SiH2I2* → SiH2I* + I* on Si-terminated RhSi(011) (MnP type, b < a < c) with 10.1 F nm⁻² preadsorbed, lateral cell area: 1.58 nm² by optB88-vdW//rev-vdW-DF2 (remark: the same calculation in rev-vdW-DF2 missed its lab check on clean surfaces' barriers; the layer has a lower arrangement that the search missed; the barrier may be too high, as the path starts above the reactants' lowest state; the surface itself rearranges; counts from the reactant's rearranged layer; the top may be too high, as its layer is in a higher form than the reactant's; may include a further rebuilding of the surface; the clean surface's value is doubtful) -> ΔΔE_TS (covered − clean, each vs. gas phase) 2.12 eV
Mo(CH2CHCH2)4* + O* → Mo(CH2CHCH2)3* + CH2CH(CH2)O* on Mo(110) predosed to 9.1 O per nm², lateral cell area: 1.75 nm² by optB88-vdW//rev-vdW-DF2 (remark: the same calculation in rev-vdW-DF2 missed its lab check on clean surfaces' barriers; the barrier may be far too high, as the path may not begin at the reactant's lowest pose; the path's real top is probably higher; only an estimate, as no saddle converged; it binds differently on the clean surface; the clean surface's cell may differ in width; the clean surface's value is doubtful) -> ΔΔE_TS (covered − clean, each vs. gas phase) 1.82 eV
the reaction Ir(cod)(Cp)* → Ir(cyclo[CCH2CH2CHCHCH2CH2CH])(Cp)* + H* on Ir(111) precovered with 1.2 (Cp) per nm², 1.61 nm² cell, cod: 1,5-cyclooctadiene by optB88-vdW//rev-vdW-DF2 (remark: the same calculation in rev-vdW-DF2 missed its lab check on clean surfaces' barriers; it binds differently on the clean surface) -> ΔΔE_TS (covered − clean, each vs. gas phase) 0.22 eV
MoI4* + H* → MoI3* + HI* on Si-terminated Mo3Si(110) with a H precoverage of 14.8 per nm², lateral cell area: 1.35 nm² by r2SCAN+rVV10//rev-vdW-DF2 (remark: the same calculation in rev-vdW-DF2 missed its lab check on clean surfaces' barriers; the barrier may be far too high, as the path may not begin at the reactant's lowest pose; the layer rearranges into a higher form than its reference, and a lower one may exist; only an estimate, as no saddle converged) -> ΔΔE_TS (covered − clean, each vs. gas phase) 1.32 eV
reaction Ti(CH3CH(CH3)O)4* + H* → Ti(CH3CH(CH3)O)3* + CH3CH(CH3)OH* on Si-terminated C54-TiSi2(111) precovered with 13.2 H per nm², lateral cell area: 1.82 nm² by RPBE//rev-vdW-DF2 (remark: the layer has a lower arrangement that the search missed; the surface itself rearranges; the layer rearranges into a higher form than its reference, and a lower one may exist; the search may have missed a lower arrangement of the layer; may include a further rebuilding of the surface; the clean surface's value is doubtful; the barrier may be too low, as DFT didn't follow the whole path; the clean surface's cell may differ in width; it binds differently on the clean surface) -> ΔΔE_TS (covered − clean, each vs. gas phase) 0.25 eV
SiHCl3* → SiCl3* + H* on NbSi2(10-12), Si-terminated, 3.9 CH3O nm⁻² precoverage, lateral cell area: 1.53 nm² by rev-vdW-DF2 (remark: this method missed its lab check on clean surfaces' barriers; the saddle is mainly another motion than the bond's breaking; the clean surface's value is doubtful) -> ΔΔE_TS (covered − clean, each vs. gas phase) -0.01 eV
RhH(CO)4* → Rh(CO)4* + H* on Rh(111) precovered with 6.0 NH/nm², lateral cell area: 1.01 nm² by optB88-vdW//rev-vdW-DF2 (remark: the same calculation in rev-vdW-DF2 missed its lab check on clean surfaces' barriers; the layer rearranges into a higher form than its reference, and a lower one may exist; the clean surface's value is doubtful; the top lies below the separated reactants or products) -> ΔΔE_TS (covered − clean, each vs. gas phase) 0.70 eV
reaction Si2Cl6* → SiCl2SiCl3* + Cl* on Ni-terminated δ-Ni2Si(100) (axes b < a < c) precovered with 3.8 Cl per nm², lateral cell area: 1.05 nm² by r2SCAN+rVV10//rev-vdW-DF2 (remark: the same calculation in rev-vdW-DF2 missed its lab check on clean surfaces' barriers; the layer rearranges into a higher form than its reference, and a lower one may exist; DFT didn't follow the whole path; the clean surface's value is doubtful) -> ΔΔE_TS (covered − clean, each vs. gas phase) 0.08 eV
the reaction CH3CH2OH* → CH3CH2O* + H* on Ru(0001) precovered with 2.9 CH2CHCH2 per nm², 1.02 nm² cell by r2SCAN+rVV10//rev-vdW-DF2 (remark: the same calculation in rev-vdW-DF2 missed its lab check on clean surfaces' barriers; it binds differently on the clean surface) -> ΔΔE_TS (covered − clean, each vs. gas phase) 0.02 eV
the reaction Si2H6* → 2 SiH3* on Co/Si-terminated CoSi(100) precovered with 2.6 acac per nm², 1.56 nm² cell, acac: acetylacetonate by rev-vdW-DF2 (remark: this method missed its lab check on clean surfaces' barriers; the barrier may be too high, as the path starts above the reactants' lowest state; the clean surface's cell may differ in width) -> ΔΔE_TS (covered − clean, each vs. gas phase) 2.40 eV
the reaction SiH3Cl* → SiH2Cl* + H* on Si-terminated tetragonal WSi2(112) precovered with 16.9 F per nm², 1.24 nm² cell by RPBE//rev-vdW-DF2 (remark: the layer has a lower arrangement that the search missed; the barrier may be too high, as the path starts above the reactants' lowest state; the surface itself rearranges; the layer rearranges into a higher form than its reference, and a lower one may exist; may include a further rebuilding of the surface; the clean surface's value is doubtful) -> ΔΔE_TS (covered − clean, each vs. gas phase) 2.92 eV
reaction Si2Cl6* → 2 SiCl3* on Si-terminated tetragonal MoSi2(112) precovered with 3.2 N(CH3)2 per nm², lateral cell area: 1.24 nm² by rev-vdW-DF2 (remark: this method missed its lab check on clean surfaces' barriers; the clean surface's value is doubtful; DFT didn't follow the whole path; further bonds break past the saddle) -> ΔΔE_TS (covered − clean, each vs. gas phase) 1.16 eV